Simulation summary

According to DFT-HSE06, the (110) surface plane of Au₅Hf₃ in No. 123 (9.9 Å slab) has a computed band gap of 0.00 eV. At the DFT (LDA) level, CuRhCoMo in No. 119 (remark: doubtful: it includes the strain energy of another functional's geometry) shows an energy of mixing from MoRh2Cu and MoCo2Cu in the I4/mmm structure of 20.65 meV/atom. According to optB88-vdW, Pd₃Te₂Se₂ in No. 8 has a density of states within about 0.4 eV of the Fermi level of 0.437 states/eV per atom. According to SOGGA, an antimony-on-molybdenum substitution in MoWTaN₃ in No. 143 (substitution level 1/6) (remark: doubtful: it includes the strain energy of another functional's geometry) has a substitution energy of 3.44 eV.